{"formula": "the reaction Ni(dmap)2(g) + 2 BH3(g) → Ni(s) + 2 BH2OCH(CH2N(CH3)2)(CH3)(g) + H2(g)", "case": "dmap: 1-dimethylamino-2-propoxide", "xc": "ωB97M(2) with measured sublimation enthalpies", "remark": "the same calculation in ωB97M-V missed its lab check", "reaction enthalpy at 298 K [eV]": -3.68}
{"formula": "TaP", "sg": "I41md", "case": "free-standing 0.57 nm thick (001) film, 4 atomic layers, unlike faces with the top one Ta-terminated, with 9 N atoms/nm² adsorbed in an ordered layer on the top face, 300 K, current along the less conductive in-plane <100> axis", "xc": "PBEsol on rescaled r²SCAN geometries", "remark": "not checked against measurements; for the clean film: functionals differ widely on its moments", "ratio to the clean film's ballistic conductance (along the same crystal direction)": 0.953}
{"formula": "HfF4(-111)", "case": "reaction Hf* + 4 F* + 3 Al(CH3)3(g) → Hf vacancy + HfF(CH3)3(g) + 3 AlF(CH3)2(g) at a top Hf atom (originally bonded to 6 F), 1.78 nm² surface cell", "xc": "HSE06-D3(BJ)//r²SCAN+rVV10", "remark": "r2SCAN+rVV10 missed its lab check on which materials etch", "overall reaction energy per atom removed [eV]": 3.53}
{"formula": "interstitial oxygen near the interface between amorphous Al2O3 and the underlying amorphous InGaZn4O7", "case": "host a-Al2O3, depth from interface 1: 4.4 Å, bonded neighbors: 3 Al at q = +2, 4 Al at q = -2", "xc": "TASK", "remark": "one site in one model; the glass itself may hold the carrier; the defect moves or rebonds away from this site; the same calculation in HSE06 missed its lab check", "transition level above valence band of amorphous InGaZn4O7 (0/-2) [eV]": 0.45}
{"formula": "cubic ScAl", "sg": "Pm-3m", "case": "Pd diffusion by exchange with a vacancy, substituting for Al, as a complex with a vacant Al site", "xc": "optB86b-vdW on r²SCAN geometries", "remark": "the same calculation in r2SCAN missed its lab check; the whole cell distorts, so it may depend on the cell's size; an upper bound", "activation energy of diffusion at a fixed vacancy concentration [eV]": 2.33}
{"formula": "cubic VC", "sg": "Fm-3m", "case": "(110)-oriented surface, 16.1 Å thick slab, stepped cleavage, 4.14 × 5.86 Å surface cell, V atom 1.53 Å below the topmost atom", "xc": "DFT-r2SCAN", "remark": "r2SCAN probably overstates the clean faces' magnetism; the slab has begun to turn into another phase", "Bader charge [e]": 1.52, "shortest V-C distance [Å]": 1.939}
{"formula": "a-In-Ga-O (cation ratio In:Ga = 1:1)", "case": "O atom (bonded to 2 In and 1 Ga; 3.51 Å from the defect) at an O vacancy (charge +2; the missing O was bonded to 1 In and 2 Ga; nearest metals Ga at 2.1 Å, In at 2.3 Å, Ga at 2.4 Å, Ga at 3.0 Å and In at 3.5 Å)", "xc": "DFT-r2SCAN", "remark": "such values missed their lab check; a learned potential made the glass", "quadrupole coupling C_Q of ¹⁷O [MHz]": 5.25, "field-gradient asymmetry η": 0.29}
{"formula": "gaseous MoOCl(NH2)", "case": "name: amidochlorooxomolybdenum", "xc": "binary-encounter-Bethe (BEB) theory on G0W0 levels//ωB97X-D3(BJ)", "remark": "not checked against measurements; a ground state's spin is unsure", "peak total electron-impact ionization cross section [Å²]": 12.9, "electron energy at the peak of the ionization cross section [eV]": 76}